## Mn9Rh9C2 (P42/m, #84)
r2SCAN meta-GGA results
K0: 189 GPa

## Sr2Hf7O16 (R-3, #148)
r²SCAN, quasi-harmonic to first order results
mean linear thermal expansion coefficient at room temperature from r2SCAN: 6.9 ppm/K
mean linear CTE (300–1000 K, r2SCAN): 8.1 ppm/K
average Grüneisen parameter at room temperature (r2SCAN): 1.56
constant-volume thermal pressure coefficient at room temperature from the r2SCAN functional: 4.01 MPa/K
coefficient of thermal expansion αa in the a direction at room temperature calculated with r2SCAN: 7.0 ppm/K
linear thermal expansion coefficient along the b axis at room temperature (r2SCAN): 7.0 ppm/K

## Mn2Ni3Si3 (Im-3m, #229)
r2SCAN meta-GGA results
formation energy: -0.34 eV/atom

## BaSn2AsN (P3m1, #156)
r2SCAN meta-GGA results
magnetization M: 0.00 μB per atom

## Mn3Fe3Sc4Cr2O18 (P31m, #157)
r²SCAN+U results
formation energy: -2.59 eV/atom

## LiMg7Fe8Ge8 (P4mm, #99)
r2SCAN meta-GGA results
mass density: 5.25 g/cm3
energy relative to the most stable decomposition products: 51 meV per atom
cohesive energy: 3.58 eV/atom
D(EF): 0.42 per eV per atom

## TaVS6 (P-1, #2), double counting: fixed, bands: pbesol, kelvin: 600
PBEsol+DMFT at 600 K with a fixed double counting, paramagnetic results
DMFT-calculated electronic gap of the paramagnet: 0.0 eV
mass enhancement m*/m from DFT+DMFT: 1.33
γ_DMFT per f.u.: 11.7 mJ/(mol K²)
largest long-lived local moment along one axis in paramagnetic DMFT: 0.46 μ_B
largest equal-time local moment ⟨m_z²⟩^(1/2) from dynamical mean-field theory (DMFT): 1.83 μ_B

## TiVO4 (P21, #4)
r²SCAN+U results
remark: the magnetic order is undecided
magnetization M: 0.17 μB per atom

## In4B (C2/m, #12)
r2SCAN meta-GGA results
volume: 23.0 A^3/atom

## Th4CoPd14In (C2/m, #12)
r2SCAN meta-GGA results
magnetization M: 0.00 μB per atom

## CaCuSnS2 (P21/m, #11)
r2SCAN meta-GGA results
volume: 21.2 A^3/atom

## Ta2Ru3 (P2/m)
the RPA on formation and cohesion (on r²SCAN's orbitals) results
RPA cohesive energy: 7.55 eV/atom
RPA-calculated E_form: -0.37 eV/atom